First-principles data

According to GGA-PBEsol, O_i at an asymmetric Σ27 GB in bcc W ((1 -4 1)/(-11 -4 5), 35.4°) (site ranked 12 of 88 from the most stable by a learned potential, 0.78 solute atoms per nm²) (remark: not checked against measurements) has an impurity segregation energy from the most stable site in the tungsten bulk (negative if the impurity is bound) of -2.42 eV.